Compound  System  Theory  Remark  Segregation energy from substitutional solution in the NiAl bulk (negative when the solute is bound) [eV]
Ni substituting for Al at the Σ5 (310)[001] symmetric tilt grain boundary in NiAl with the CsCl structure  substituting for Al 1.9 Å from the boundary plane, one antisite atom per 0.78 nm²  DFT (r2SCAN)  not checked against measurements  0.11